Calculated properties

a-SiO₂ (4.1 OH/nm²), N atom (in C6H16HfN2; bonded to 2 C and Hf; one of 2 alike) of the adsorbed product of the step O-H* + O-Hf(NEtMe)3* → (O)2Hf(NEtMe)2* + HNEtMe (earlier: Hf(NEtMe)4 binds at O-H and loses NEtMe as HNEtMe), at a coverage of 0.69/nm² by r²SCAN ΔSCF on r²SCAN+rVV10 geometries (remark: its lab check passed, but had no case like this; one small patch, and a learned potential made the glass; the surface is metastable, as it has a lower form; the product may have lower forms) -> N 1s XPS peak position on a binding-energy scale zeroed at the adsorbate-free surface's vacuum level and calibrated with one measured line 403.24 eV
a-Si₃N₄ with 4.3 NH₂/nm² and 4.3 NH/nm², surface N atom (bonded to 3 Si, and to Hf of the adsorbate; 2.1 Å below the adsorbate-free surface's top heavy atom) beside the adsorbed product of the step N-H* + HfCl4 → N-HfCl3* + HCl, at a coverage of 0.86/nm² by HSE06 ΔSCF on r²SCAN+rVV10 geometries (remark: its lab check passed, but had no case like this; one small patch, and a learned potential made the glass; the surface is metastable, as it has a lower form; the product may have lower forms) -> N 1s XPS peak position on a binding-energy scale zeroed at the adsorbate-free surface's vacuum level and calibrated with one measured line 401.75 eV, binding energy offset of the nitrogen 1s photoemission peak from the substrate's own peak 0.68 eV